RhTe2 (P-3m1), wavelength: 1064, thickness: 10 / r2SCAN / smallest eigenvalue of the plasma frequency tensor 4.73 eV / intermediate principal plasma energy normalized to the largest 1 / R(1064 nm) 63 % / plasmonic figure of merit −ε′/ε″ at 1064 nm 0.51 / CIELAB lightness 80 / CIELAB a* -1